Computed values

According to r²SCAN, BaNi2 in P6/mmm has a calculated E_g of 0.0 eV. At the r²SCAN+D4 level, PtTeSe in P-3m1 shows a V/N of 23 A^3/atom.